Calculated properties

Formula	Symmetry	Case	Theory	Remark	Isotropic ⁷³Ge hyperfine coupling a [MHz]	Axial ⁷³Ge hyperfine coupling b (A∥ = a + 2b) [MHz]
rutile GeO2	P42/mnm	Fe on Ge's site, charge -1, spin 5/2, about D2h symmetry, nucleus: Ge with 6 O at 1.83 to 1.92 Å, 3.44 Å from the atom with the most spin, mean of 4 alike	PBEsol on HSE06 geometries	the isotropic part lacks core polarization	-1.69	-0.10